{"compound": "Rb5Ba3WSb3O16", "space_group": "P1", "method": "r2SCAN", "incompressibility [GPa]": 41}
{"compound": "hexagonal LaNb3O6", "space_group": "#193", "method": "r2SCAN", "incompressibility [GPa]": 165}
{"compound": "hexagonal Mg3MnBe2Al3", "space_group": "#189", "method": "PBEsol", "incompressibility [GPa]": 70}
{"compound": "orthorhombic LiIn2AsTeSe", "space_group": "#44", "method": "r2SCAN+rVV10", "incompressibility [GPa]": 39}
{"compound": "hexagonal Na2Sr3LaCuZn4Si5", "space_group": "#186", "method": "r2SCAN+rVV10", "incompressibility [GPa]": 50}
{"compound": "tetragonal Fe3CrO6", "space_group": "#119", "method": "r2SCAN+U", "incompressibility [GPa]": 163}
{"compound": "trigonal Na2Li7Mg3Au6In3Sn3", "space_group": "#156", "method": "r2SCAN+rVV10", "incompressibility [GPa]": 60}
{"compound": "orthorhombic CuAl3PN5", "space_group": "#20", "method": "r2SCAN", "incompressibility [GPa]": 218}